PBEsol gives CeCuOS in P4/nmm, No. 129 a net magnetic moment μ of 0.24 μB/atom.
rVV10 gives the (111) surface of L12 Fe3Ni in Pm-3m (8.0 Å film) a net magnetic moment μ of 1.93 μB/atom.
r²SCAN+rVV10 predicts that a (100)-oriented surface of rubidium potassium osmium oxide (RbK₂OsO₄) in I-4m2, No. 119 (film thickness 6.3 Å) has a net magnetic moment μ of 0.12 μB/atom.
r2SCAN gives a (010)-oriented surface of cobalt manganese sulfide (CoMnS₃) in P2₁/m, No. 11 (film thickness 8.2 Å) a net magnetic moment μ of 0.96 μB/atom.
HSE06 predicts that a (110)-oriented surface of Co-Pt compound Co₂Pt₃ in I4/mmm, No. 139 (film thickness 3.8 Å) has a net magnetic moment μ of 1.21 μB/atom.
rVV10 gives cadmium manganese bromide (CdMn₂Br₆) in P-31m, No. 162 a net magnetic moment μ of 1.11 μB/atom.
SCAN+rVV10 gives manganese beryllium telluride (MnBeTe₂) in Cm, No. 8 (remark: not the ground state) a net magnetic moment μ of 1.25 μB/atom.
TASK predicts that iron silicide (Fe₁₃Si₂) in C2/m, No. 12 has a net magnetic moment μ of 2.19 μB/atom.
r2SCAN gives the Mn-Pt-Ni compound MnPt₅Ni₆ in Cmmm, No. 65 a net magnetic moment μ of 0.88 μB/atom.
PBEsol predicts that scandium manganese germanide (Sc₂MnGe₂) in P4/mbm, No. 127 (remark: not the ground state) has a net magnetic moment μ of 0.47 μB/atom.
v2-sregTM gives a (0001)-oriented surface of Fe-Co compound Fe₄Co₃ in R-3m, No. 166 (film thickness 11.3 Å) a net magnetic moment μ of 2.36 μB/atom.
r2SCAN gives Rb2MnF5 in P4/mmm (remark: not the ground state) a net magnetic moment μ of 0.50 μB/atom.
r2SCAN predicts that a (001)-oriented film of Fe-Co-Al compound Fe₅Co₆Al (around 12 Å thick, {110} surface in the parent cubic setting, substitutional Cu on the outermost Co sites) has a net magnetic moment μ of 1.75 μB/atom.
HSE06 gives BaSrBi₂NiTe₂O₁₂ in R3, No. 146 a net magnetic moment μ of 0.11 μB/atom.
optB88-vdW predicts that a Ti₂VSi₂Ge(010) slab in Cmmm, No. 65 (film thickness 6.4 Å) has a net magnetic moment μ of 0.08 μB/atom.
HSE06 gives CaPuO4 in R-3m a net magnetic moment μ of 0.33 μB/atom.